First-principles data

LDA run on P4NI (space group P3m1) (remark: doubtful) finished: D(E) averaged from about 0.4 eV below to about 0.4 eV above EF = 0.252 states/eV per atom
PBEsol run on B7N4P3 (space group R3m), under biaxial strain of +1.5% in the (0001) plane finished: D(E) averaged from about 0.4 eV below to about 0.4 eV above EF = 0.033 states/eV per atom, E(ε) − E(0) = 5.473 meV per atom, half-trace of the in-plane stress tensor (compression negative) = 7.371 GPa